Relaxed structures from a DFT study of interstitial Ni at the 30° Shockley partial in Ge (Fd-3m)

They can include metastable forms and reference structures, such as a clean host or a free molecule. Learned potentials proposed many of the starting structures, and made any amorphous part.

The defect in the perfect supercell (Ge576Ni, charge -2), relaxed in r2SCAN:
577
Lattice="20.8635 -19.6703 0 20.8635 19.6703 0 0 0 16.0607" pbc="T T T"
Ge 20.861 -17.215 0.003
Ge 23.177 -16.394 0.004
Ge 16.224 -13.936 0.003
Ge 23.18 -13.935 0.003
Ge 18.541 -13.115 0.003
Ge 25.497 -13.114 0.003
Ge 11.587 -10.655 0.003
Ge 18.543 -10.657 0.003
Ge 25.5 -10.655 0.003
Ge 13.905 -9.835 0.003
Ge 20.86 -9.838 0.003
Ge 27.816 -9.835 0.002
Ge 13.905 -7.377 0.003
Ge 20.855 -7.38 0.005
Ge 27.814 -7.376 0.009
Ge 9.27 -6.556 0.002
Ge 16.222 -6.559 0.002
Ge 23.17 -6.56 0.007
Ge 9.27 -4.097 0.003
Ge 16.224 -4.101 0.003
Ge 23.178 -4.101 0.004
Ge 4.63 -3.279 0.003
Ge 11.588 -3.277 0.003
Ge 18.543 -3.283 0.002
Ge 25.497 -3.284 0.002
Ge 32.46 -3.274 -0.001
Ge 4.633 -0.82 0.003
Ge 11.589 -0.819 0.003
Ge 18.544 -0.825 0.002
Ge 25.5 -0.824 0.002
Ge 32.448 -0.82 0.009
Ge 39.404 -0.829 0.002
Ge 6.951 0 0.004
Ge 13.907 0.001 0.003
Ge 20.862 -0.002 0.002
Ge 27.818 0.001 0.002
Ge 34.767 -0.001 0.001
Ge 6.954 2.458 0.003
Ge 13.907 2.459 0.002
Ge 20.861 2.456 0.002
Ge 27.814 2.46 0.004
Ge 34.768 2.455 0.003
Ge 9.271 3.282 0.004
Ge 16.228 3.275 0.005
Ge 23.179 3.278 0.002
Ge 30.13 3.289 0.007
Ge 37.086 3.277 0.002
Ge 9.277 5.74 0.002
Ge 16.224 5.731 0.007
Ge 23.177 5.736 0.002
Ge 30.129 5.744 0.005
Ge 11.596 6.565 0.008
Ge 18.54 6.56 0.004
Ge 25.495 6.558 0.002
Ge 32.45 6.558 0.003
Ge 18.533 9.02 0.002
Ge 25.495 9.017 0.003
Ge 20.854 9.835 0.004
Ge 27.813 9.839 0.002
Ge 13.928 9.883 0.035
Ge 20.863 12.294 0.007
Ge 27.816 12.296 0.002
Ge 16.185 13.076 0.035
Ge 23.179 13.112 0.005
Ge 23.176 15.571 0.003
Ge 18.535 16.381 0.008
Ge 20.856 19.666 0.004
Ge 19.698 -16.396 2.01
Ge 19.701 -13.937 2.011
Ge 26.662 -13.931 2.01
Ge 15.063 -13.115 2.01
Ge 22.018 -13.116 2.011
Ge 15.064 -10.657 2.011
Ge 22.02 -10.657 2.011
Ge 28.986 -10.648 2.007
Ge 10.427 -9.834 2.01
Ge 17.381 -9.838 2.01
Ge 24.337 -9.836 2.01
Ge 10.429 -7.375 2.01
Ge 17.378 -7.379 2.011
Ge 24.331 -7.377 2.015
Ge 31.318 -7.361 2.003
Ge 12.745 -6.557 2.01
Ge 19.695 -6.561 2.011
Ge 26.649 -6.562 2.01
Ge 33.662 -6.594 1.975
Ge 5.792 -4.097 2.01
Ge 12.747 -4.099 2.01
Ge 19.701 -4.103 2.01
Ge 26.66 -4.102 2.009
Ge 33.602 -4.129 2.005
Ge 8.11 -3.278 2.011
Ge 15.064 -3.28 2.01
Ge 22.018 -3.281 2.01
Ge 28.982 -3.285 1.998
Ge 35.92 -3.295 1.996
Ge 1.156 -0.822 2.011
Ge 8.112 -0.82 2.011
Ge 15.066 -0.822 2.01
Ge 22.021 -0.823 2.01
Ge 28.976 -0.824 2.009
Ge 35.924 -0.834 2.007
Ge 3.473 0 2.011
Ge 10.429 0.001 2.011
Ge 17.386 -0.006 2.01
Ge 24.339 -0.002 2.008
Ge 31.292 0.008 2.011
Ge 38.241 -0.008 2.008
Ge 3.477 2.458 2.011
Ge 10.432 2.458 2.011
Ge 17.386 2.45 2.01
Ge 24.337 2.457 2.01
Ge 31.287 2.464 2.015
Ge 38.244 2.451 2.01
Ge 5.794 3.28 2.011
Ge 12.751 3.277 2.013
Ge 19.702 3.277 2.01
Ge 26.655 3.28 2.01
Ge 33.608 3.277 2.01
Ge 12.754 5.733 2.011
Ge 19.701 5.736 2.01
Ge 26.654 5.739 2.01
Ge 33.608 5.735 2.011
Ge 15.076 6.545 2.023
Ge 8.116 6.562 2.009
Ge 22.019 6.556 2.01
Ge 28.97 6.564 2.011
Ge 15.068 8.996 2.01
Ge 22.018 9.015 2.01
Ge 28.971 9.021 2.011
Ge 10.441 9.846 1.995
Ge 17.382 9.834 2.019
Ge 24.336 9.836 2.01
Ge 17.399 12.295 2.01
Ge 24.343 12.295 2.01
Ge 19.713 13.106 2.023
Ge 26.658 13.116 2.01
Ge 19.705 15.566 2.011
Ge 22.02 16.389 2.013
Ge 20.86 -17.216 4.018
Ge 23.178 -16.393 4.018
Ge 16.222 -13.938 4.018
Ge 23.181 -13.934 4.018
Ge 18.54 -13.117 4.018
Ge 25.499 -13.112 4.017
Ge 11.586 -10.654 4.018
Ge 18.541 -10.659 4.018
Ge 25.502 -10.653 4.017
Ge 13.904 -9.836 4.018
Ge 20.858 -9.838 4.018
Ge 27.821 -9.833 4.015
Ge 13.902 -7.378 4.018
Ge 20.853 -7.38 4.019
Ge 27.821 -7.373 4.015
Ge 9.271 -6.556 4.018
Ge 16.218 -6.559 4.017
Ge 23.168 -6.56 4.018
Ge 30.145 -6.562 4.006
Ge 9.27 -4.098 4.018
Ge 16.222 -4.101 4.018
Ge 23.179 -4.101 4.017
Ge 30.137 -4.102 4.012
Ge 37.081 -4.107 4.008
Ge 4.636 -3.277 4.019
Ge 11.588 -3.278 4.018
Ge 18.541 -3.284 4.017
Ge 25.498 -3.281 4.014
Ge 32.459 -3.289 4.008
Ge 4.635 -0.819 4.019
Ge 11.589 -0.821 4.019
Ge 18.544 -0.826 4.017
Ge 25.497 -0.822 4.016
Ge 32.448 -0.827 4.015
Ge 39.402 -0.827 4.016
Ge 6.953 0.002 4.019
Ge 13.908 -0.004 4.019
Ge 20.861 -0.003 4.017
Ge 27.816 -0.001 4.014
Ge 34.767 -0.008 4.014
Ge 6.955 2.461 4.018
Ge 13.91 2.453 4.019
Ge 20.861 2.456 4.017
Ge 27.813 2.458 4.017
Ge 34.766 2.451 4.017
Ge 9.273 3.282 4.018
Ge 16.232 3.263 4.022
Ge 23.178 3.277 4.017
Ge 30.129 3.288 4.018
Ge 37.084 3.273 4.017
Ge 9.276 5.741 4.017
Ge 16.233 5.716 4.021
Ge 23.178 5.736 4.018
Ge 30.128 5.744 4.019
Ge 11.595 6.562 4.016
Ge 18.546 6.552 4.021
Ge 25.495 6.56 4.017
Ge 32.448 6.558 4.018
Ge 11.594 9.022 4.008
Ge 18.546 9.011 4.018
Ge 25.496 9.018 4.018
Ge 13.918 9.833 4.016
Ge 20.864 9.833 4.021
Ge 27.812 9.841 4.017
Ge 13.902 12.295 4.01
Ge 20.88 12.292 4.021
Ge 27.817 12.298 4.018
Ge 16.228 13.101 4.016
Ge 23.192 13.112 4.022
Ge 23.183 15.571 4.019
Ge 18.538 16.383 4.016
Ge 20.857 19.666 4.018
Ge 19.698 -16.396 6.025
Ge 19.701 -13.937 6.025
Ge 26.661 -13.931 6.025
Ge 15.062 -13.116 6.025
Ge 22.019 -13.116 6.025
Ge 15.063 -10.657 6.025
Ge 22.02 -10.657 6.024
Ge 28.981 -10.65 6.025
Ge 10.427 -9.833 6.026
Ge 17.38 -9.838 6.025
Ge 24.338 -9.836 6.024
Ge 10.428 -7.375 6.026
Ge 17.376 -7.379 6.025
Ge 24.333 -7.377 6.022
Ge 31.297 -7.373 6.018
Ge 12.745 -6.557 6.026
Ge 19.691 -6.561 6.024
Ge 26.651 -6.559 6.019
Ge 33.621 -6.566 6.013
Ge 5.795 -4.096 6.027
Ge 12.747 -4.099 6.026
Ge 19.699 -4.102 6.024
Ge 26.658 -4.099 6.022
Ge 33.606 -4.105 6.019
Ge 8.112 -3.277 6.027
Ge 15.065 -3.281 6.027
Ge 22.016 -3.281 6.022
Ge 28.979 -3.283 6.022
Ge 35.928 -3.29 6.021
Ge 1.156 -0.822 6.026
Ge 8.113 -0.819 6.026
Ge 15.067 -0.824 6.027
Ge 22.02 -0.822 6.025
Ge 28.973 -0.822 6.021
Ge 35.923 -0.829 6.025
Ge 3.473 0 6.026
Ge 10.431 0.001 6.026
Ge 17.388 -0.011 6.027
Ge 24.338 -0.001 6.024
Ge 31.29 0.004 6.019
Ge 38.242 -0.008 6.025
Ge 17.389 2.444 6.028
Ge 3.476 2.458 6.026
Ge 10.432 2.46 6.026
Ge 24.337 2.458 6.025
Ge 31.287 2.463 6.021
Ge 38.244 2.452 6.025
Ge 5.794 3.28 6.026
Ge 12.751 3.278 6.025
Ge 19.704 3.274 6.027
Ge 26.654 3.282 6.022
Ge 33.608 3.277 6.024
Ge 12.752 5.735 6.023
Ge 19.704 5.732 6.027
Ge 26.653 5.74 6.024
Ge 33.608 5.735 6.024
Ge 15.075 6.545 6.023
Ge 8.116 6.561 6.025
Ge 22.021 6.555 6.027
Ge 28.969 6.568 6.023
Ge 15.069 9.001 6.02
Ge 22.023 9.013 6.027
Ge 28.971 9.023 6.025
Ge 10.439 9.837 6.021
Ge 17.386 9.832 6.025
Ge 24.34 9.836 6.027
Ge 17.396 12.294 6.02
Ge 24.35 12.294 6.028
Ge 19.713 13.108 6.023
Ge 26.663 13.116 6.028
Ge 19.703 15.568 6.023
Ge 22.02 16.389 6.025
Ge 20.86 -17.215 8.033
Ge 23.178 -16.394 8.033
Ge 16.222 -13.937 8.032
Ge 23.18 -13.935 8.033
Ge 18.54 -13.117 8.033
Ge 25.498 -13.114 8.033
Ge 11.587 -10.654 8.033
Ge 18.541 -10.658 8.032
Ge 25.499 -10.655 8.031
Ge 13.905 -9.835 8.033
Ge 20.858 -9.838 8.032
Ge 27.817 -9.834 8.034
Ge 13.904 -7.377 8.034
Ge 20.851 -7.38 8.028
Ge 27.807 -7.374 8.028
Ge 9.271 -6.556 8.035
Ge 16.221 -6.559 8.034
Ge 23.165 -6.56 8.025
Ge 30.128 -6.565 8.02
Ge 9.271 -4.097 8.034
Ge 16.224 -4.101 8.034
Ge 23.174 -4.101 8.028
Ge 30.134 -4.1 8.031
Ge 37.088 -4.106 8.031
Ge 4.632 -3.278 8.034
Ge 11.588 -3.278 8.034
Ge 18.543 -3.284 8.034
Ge 25.493 -3.282 8.027
Ge 32.455 -3.272 8.022
Ge 4.634 -0.82 8.034
Ge 11.589 -0.82 8.034
Ge 18.545 -0.827 8.036
Ge 25.498 -0.822 8.03
Ge 32.443 -0.815 8.028
Ge 39.403 -0.826 8.034
Ge 6.952 0.001 8.034
Ge 13.908 0 8.034
Ge 20.862 -0.003 8.034
Ge 27.815 0.005 8.027
Ge 34.766 -0.004 8.034
Ge 6.954 2.459 8.034
Ge 13.909 2.457 8.034
Ge 20.862 2.455 8.035
Ge 27.812 2.463 8.028
Ge 34.766 2.455 8.031
Ge 9.272 3.281 8.034
Ge 16.23 3.269 8.032
Ge 23.18 3.277 8.034
Ge 30.127 3.293 8.025
Ge 37.085 3.275 8.033
Ge 9.274 5.74 8.034
Ge 16.228 5.725 8.032
Ge 23.179 5.736 8.035
Ge 30.128 5.748 8.028
Ge 11.595 6.557 8.032
Ge 18.544 6.554 8.033
Ge 25.496 6.558 8.034
Ge 32.449 6.559 8.032
Ge 11.595 9.014 8.031
Ge 18.543 9.014 8.034
Ge 25.497 9.017 8.035
Ge 13.922 9.818 8.027
Ge 20.861 9.834 8.033
Ge 27.814 9.839 8.035
Ge 13.933 12.273 7.989
Ge 20.87 12.293 8.032
Ge 27.818 12.297 8.036
Ge 16.244 13.103 8.027
Ge 23.186 13.112 8.032
Ge 23.179 15.571 8.034
Ge 18.542 16.384 8.032
Ge 20.857 19.666 8.033
Ge 19.7 -16.394 10.041
Ge 19.701 -13.935 10.04
Ge 26.657 -13.936 10.041
Ge 15.065 -13.113 10.04
Ge 22.018 -13.116 10.04
Ge 15.065 -10.655 10.04
Ge 22.02 -10.658 10.039
Ge 28.974 -10.656 10.043
Ge 10.428 -9.834 10.041
Ge 17.383 -9.836 10.04
Ge 24.336 -9.838 10.039
Ge 10.43 -7.376 10.042
Ge 17.382 -7.378 10.041
Ge 24.321 -7.378 10.031
Ge 31.285 -7.378 10.026
Ge 12.747 -6.557 10.042
Ge 19.7 -6.561 10.04
Ge 26.632 -6.561 10.03
Ge 33.688 -6.614 10.03
Ge 5.792 -4.097 10.042
Ge 12.747 -4.098 10.042
Ge 19.703 -4.103 10.041
Ge 26.651 -4.101 10.033
Ge 33.606 -4.093 10.029
Ge 8.11 -3.278 10.041
Ge 15.066 -3.279 10.041
Ge 22.02 -3.282 10.04
Ge 28.965 -3.272 10.034
Ge 35.927 -3.28 10.035
Ge 1.154 -0.823 10.041
Ge 8.111 -0.819 10.041
Ge 15.067 -0.821 10.042
Ge 22.022 -0.823 10.041
Ge 28.973 -0.814 10.032
Ge 35.926 -0.821 10.043
Ge 3.471 -0.002 10.041
Ge 10.429 0.001 10.041
Ge 17.386 -0.004 10.042
Ge 24.341 -0.003 10.04
Ge 31.286 0.027 10.028
Ge 38.244 -0.002 10.043
Ge 3.474 2.456 10.041
Ge 10.431 2.459 10.042
Ge 17.385 2.454 10.043
Ge 24.339 2.456 10.041
Ge 31.285 2.477 10.03
Ge 38.247 2.457 10.041
Ge 5.792 3.277 10.041
Ge 12.749 3.281 10.042
Ge 19.702 3.278 10.042
Ge 26.656 3.279 10.04
Ge 33.609 3.281 10.039
Ge 12.75 5.739 10.044
Ge 19.7 5.737 10.043
Ge 26.655 5.738 10.041
Ge 33.61 5.738 10.039
Ge 15.072 6.55 10.037
Ge 8.11 6.557 10.043
Ge 22.018 6.557 10.042
Ge 28.972 6.561 10.04
Ge 15.068 9.004 10.046
Ge 22.017 9.016 10.043
Ge 28.973 9.018 10.042
Ge 10.429 9.833 10.034
Ge 17.384 9.833 10.04
Ge 24.335 9.836 10.042
Ge 17.392 12.292 10.046
Ge 24.339 12.295 10.043
Ge 19.707 13.108 10.037
Ge 26.656 13.115 10.042
Ge 19.698 15.567 10.044
Ge 22.015 16.388 10.041
Ge 20.858 -17.218 12.049
Ge 23.174 -16.398 12.049
Ge 16.228 -13.929 12.048
Ge 23.175 -13.941 12.048
Ge 18.545 -13.111 12.049
Ge 25.491 -13.123 12.049
Ge 11.588 -10.655 12.049
Ge 18.545 -10.654 12.048
Ge 25.492 -10.667 12.047
Ge 13.906 -9.836 12.049
Ge 20.862 -9.836 12.048
Ge 13.906 -7.377 12.049
Ge 20.86 -7.378 12.048
Ge 27.758 -7.395 12.041
Ge 9.269 -6.556 12.049
Ge 16.223 -6.559 12.049
Ge 23.176 -6.559 12.048
Ge 9.27 -4.097 12.049
Ge 16.225 -4.1 12.049
Ge 23.181 -4.1 12.047
Ge 30.125 -4.091 12.037
Ge 4.63 -3.279 12.049
Ge 11.588 -3.277 12.049
Ge 18.544 -3.282 12.049
Ge 25.5 -3.284 12.047
Ge 4.632 -0.82 12.049
Ge 11.589 -0.819 12.049
Ge 18.545 -0.824 12.049
Ge 25.502 -0.824 12.047
Ge 32.446 -0.756 12.039
Ge 6.95 0.001 12.049
Ge 13.907 0.001 12.049
Ge 20.863 -0.002 12.048
Ge 27.82 0 12.047
Ge 6.953 2.459 12.049
Ge 13.908 2.459 12.05
Ge 20.861 2.457 12.049
Ge 27.815 2.458 12.047
Ge 34.776 2.467 12.047
Ge 9.271 3.282 12.049
Ge 16.227 3.278 12.05
Ge 23.179 3.277 12.048
Ge 30.132 3.284 12.048
Ge 37.093 3.286 12.049
Ge 23.177 5.737 12.049
Ge 30.131 5.74 12.048
Ge 11.591 6.57 12.05
Ge 18.54 6.56 12.05
Ge 25.495 6.558 12.049
Ge 32.45 6.558 12.048
Ge 25.495 9.017 12.049
Ge 13.918 9.834 12.047
Ge 20.855 9.836 12.05
Ge 27.813 9.838 12.049
Ge 27.815 12.296 12.049
Ge 16.226 13.101 12.047
Ge 23.176 13.112 12.05
Ge 23.176 15.571 12.05
Ge 18.527 16.383 12.049
Ge 20.854 19.664 12.049
Ge 27.804 -9.849 12.053
Ge 30.085 -6.61 12.104
Ge 37.074 -4.109 12.053
Ge 32.485 -3.21 12.105
Ge 39.401 -0.828 12.051
Ge 34.777 0.015 12.053
Ge 9.274 5.74 12.051
Ge 16.222 5.736 12.053
Ge 11.592 9.029 12.052
Ge 18.535 9.019 12.056
Ge 20.857 12.295 12.053
Ge 13.931 12.274 12.245
Ge 32.647 -5.874 12.376
Ge 19.703 -16.39 14.057
Ge 19.704 -13.932 14.056
Ge 26.654 -13.942 14.056
Ge 15.065 -13.114 14.056
Ge 22.021 -13.114 14.056
Ge 15.065 -10.656 14.056
Ge 22.023 -10.656 14.056
Ge 28.978 -10.662 14.059
Ge 10.428 -9.834 14.056
Ge 17.383 -9.837 14.056
Ge 24.339 -9.836 14.056
Ge 31.288 -9.832 14.063
Ge 10.429 -7.376 14.056
Ge 17.383 -7.378 14.056
Ge 24.329 -7.376 14.062
Ge 12.746 -6.557 14.056
Ge 19.7 -6.56 14.056
Ge 26.642 -6.564 14.064
Ni 33.66 -6.59 14.133
Ge 5.791 -4.097 14.056
Ge 12.747 -4.098 14.056
Ge 19.703 -4.102 14.056
Ge 26.657 -4.103 14.056
Ge 8.109 -3.277 14.056
Ge 15.065 -3.279 14.056
Ge 22.021 -3.282 14.055
Ge 28.972 -3.277 14.051
Ge 35.923 -3.277 14.063
Ge 1.152 -0.825 14.056
Ge 8.111 -0.819 14.056
Ge 15.066 -0.821 14.056
Ge 22.022 -0.823 14.055
Ge 28.978 -0.818 14.056
Ge 35.934 -0.823 14.058
Ge 3.469 -0.004 14.057
Ge 10.429 0.002 14.056
Ge 17.386 -0.003 14.056
Ge 24.341 -0.003 14.055
Ge 31.293 0.018 14.064
Ge 38.246 0.004 14.057
Ge 3.471 2.453 14.056
Ge 10.431 2.461 14.057
Ge 17.384 2.455 14.057
Ge 24.339 2.456 14.055
Ge 31.286 2.47 14.062
Ge 38.252 2.461 14.056
Ge 5.788 3.273 14.057
Ge 12.748 3.284 14.056
Ge 19.702 3.278 14.056
Ge 26.657 3.279 14.055
Ge 33.61 3.28 14.056
Ge 12.75 5.742 14.058
Ge 19.698 5.737 14.057
Ge 26.655 5.737 14.056
Ge 33.61 5.737 14.056
Ge 8.105 6.553 14.057
Ge 15.069 6.563 14.063
Ge 22.017 6.558 14.056
Ge 28.972 6.561 14.056
Ge 15.047 9.018 14.078
Ge 22.016 9.017 14.057
Ge 28.972 9.018 14.056
Ge 17.367 9.844 14.058
Ge 24.334 9.836 14.057
Ge 17.372 12.307 14.077
Ge 24.338 12.295 14.057
Ge 19.694 13.106 14.063
Ge 26.655 13.115 14.056
Ge 19.694 15.566 14.058
Ge 22.011 16.387 14.056
Ge 31.449 -7.391 14.169
Ge 33.675 -4.24 14.169
Ge 13.849 12.333 15.948
Ge 30.131 -6.567 16.059
Ge 30.143 -4.106 16.053
Ge 37.092 -4.13 16.057
Ge 11.618 9.02 16.057
